DFT results

formula  space group  expt.  theory  formation energy from the elements [eV per atom]
B2P2H7F3  P1, #1  -  r2SCAN+rVV10  -0.96
Be4Sb2SiTe3  I-4m2  -  DFT (r2SCAN)  -0.26
intermetallic IrAl4  C2/m, #12  -  DFT (r2SCAN)  -0.54
Li2BaGeTe4  I-42m  -  r2SCAN+rVV10  -1.02
elpasolite Cs2KCrF6  -  -  DFT (r2SCAN)  -3.17
InGaTeSe  P6_3mc, #186  -  HSEsol  -0.52
TaOI3  P2_1/m, #11  -  r2SCAN+rVV10  -1.22
KMn2Bi2  I4/mmm  -  r2SCAN+rVV10  -0.23
marcasite FeS2  Pnnm  formation enthalpy -0.58541 eV/atom (marcasite, 298.15 K)  DFT (r2SCAN)  -0.52
YScZr2N4  P4/mmm  -  DFT (r2SCAN)  -2.00
Ta4CN3  Pm-3m  -  DFT (r2SCAN)  -0.91
Suzuki-type Na6MgCl8  -  -  DFT (r2SCAN)  -2.12
lutetium selenide LuSe  P-6m2, #187  -  DFT (PBEsol)  -1.58
lanthanum nickel oxide La3Ni2O7  P2_1/m, #11  -  r2SCAN+U  -2.81
mercury aluminum oxide HgAl2O4  Fd-3m, #227  -  DFT (r2SCAN)  -2.38
titanium germanide TiGe2  P6_222, #180  -  DFT (PBEsol)  -0.51
Mg4Ni6Ge2AsO16  R3m, #160  -  DFT (r2SCAN)  -1.82
zinc-blende BeO  -  BeO (P63mc): formation enthalpy -611 kJ/mol (from combustion enthalpy of the element)  DFT (r2SCAN)  -2.96
Zr2CI2  P-3m1, #164  -  DFT (r2SCAN)  -1.04
Mn2Fe2AsS  Cmcm  -  DFT (r2SCAN)  -0.47
nickel telluride NiTe2  Pnma, #62  NiTe2 (P-3m1): formation enthalpy -21 kcal/mol (298 K)  DFT (r2SCAN)  -0.20
Ca2TeBr2  R3m, #160  -  HSE06+D3  -2.11
barium manganese oxide Ba6Mn5O13  C2, #5  -  DFT (r2SCAN)  -2.52
columbite-type MgV2O6  -  MgV2O6 (C2/m): formation enthalpy -526.19 kcal/mol (298 K)  r2SCAN+U  -2.53
Ta2O3Cl3  Cmmm, #65  -  hybrid DFT (HSE06)  -2.22
nickel manganese scandium oxide Ni3MnSc4O12  P-1, #2  -  r2SCAN+U  -2.60
calcium lanthanum silicide Ca3LaSi8  P-3m1, #164  -  DFT (r2SCAN)  -0.46
SrTeO3  P2_1/c, #14  -  r2SCANh  -2.06
WC  Fm-3m  WC (P-6m2): formation enthalpy -38.07 kJ/mol (298 K)  DFT (r2SCAN)  0.32
NaAg3Bi2Ni4V6O24  I2_12_12_1, #24  -  r2SCAN+U  -1.82
Al3BC  Pnma, #62  -  DFT (r2SCAN)  -0.20
mercury zinc selenide HgZnSe2  Pna2_1, #33  -  hybrid DFT (HSE06)  -0.59